Computed values

According to RPBE, the (001) surface of Sc2NiAs (Pmmn) has an adsorption energy of whole H2O in RPBE of -0.39 eV.

According to RPBE, the (001) surface of YHf2Au7 (P4/nmm) has an adsorption energy of whole H2O in RPBE of -0.12 eV.

According to RPBE, a (0 0 1) slab of Nb15 O37 (#12) has an adsorption energy of whole H2O in RPBE of -0.25 eV.

At the RPBE level, a (0 0 1) slab of B4 C36 Sc15 Zr21 (#8) shows an adsorption energy of whole H2O in RPBE of -0.46 eV.

According to RPBE, a (0 1 0) slab of ZrGe (zirconium monogermanide) (#63) has an adsorption energy of whole H2O in RPBE of -0.39 eV.

According to RPBE, a (0 1 0) slab of Al1 B6 Fe6 (#65) has an adsorption energy of whole H2O in RPBE of -0.32 eV.

According to RPBE, a (1 0 2) slab of Co1 Ni1 Pt2 (#123) has an adsorption energy of whole H2O in RPBE of -0.15 eV.

At the RPBE level, a (0 0 1) slab of Ag1 O12 Pd7 (#10) shows an adsorption energy of whole H2O in RPBE of -0.09 eV.